DFT results

BaNiO3 (space group Pm-3m); rev-vdW-DF2+SOC (remark: doubtful); net spin moment: 0.21 μB/atom
Fe5Ga (space group C2/m, #12), uniaxial [010] strain of +1.6%; HSE; net spin moment: 2.34 μB/atom
MoAu3 (space group Pmmn, #59); r2SCAN-L; net spin moment: 0.31 μB/atom
Cu4MnSe4 (space group I-42m), at 4 GPa; r²SCAN; net spin moment: 0.36 μB/atom
TiMn2Ga (space group Fm-3m, #225), under biaxial strain of -2.4% in the (001) plane; GGA-PBEsol; net spin moment: 0.73 μB/atom
Pt2Rh3Au4 (space group Fmm2, #42); HSE; net spin moment: 0.54 μB/atom
V4FeCo5Al2 (space group I4/mmm, #139); GGA-PBEsol; net spin moment: 0.53 μB/atom
MnCo2Ga3 (space group P4/mmm); r²SCAN; net spin moment: 0.43 μB/atom
CaFeOS (space group Cmc21), on the lattice of CaCoOS; GGA-PBEsol; net spin moment: 0.00 μB/atom
MnPtO4 (space group I41md, #109); HSE; net spin moment: 0.00 μB/atom
Mg2Mn5Se2Te5 (space group R3m); r²SCAN (remark: not the ground state); net spin moment: 1.79 μB/atom
Cs3CuF6 (space group P-1), at 6 GPa; HISS; net spin moment: 0.20 μB/atom
NiTaO4 (space group F222, #22), using the FeTaO4 cell parameters; r2SCAN+rVV10; net spin moment: 0.00 μB/atom
Ti2Co3Al (space group P4/mmm, #123); AM05; net spin moment: 0.26 μB/atom
Pt7Ni2 (space group P-31m, #162); r²SCAN; net spin moment: 0.45 μB/atom
Cu2NiPbO4 (space group P2/m, #10), using the Cu2NiSnO4 cell parameters; HSE; net spin moment: 0.25 μB/atom